| Formula | Space group | Functional | Total magnetic moment per atom [Bohr magnetons per atom] |
|---|---|---|---|
| K2TlVO4 | Ccc2 | r2SCAN | 0.00 |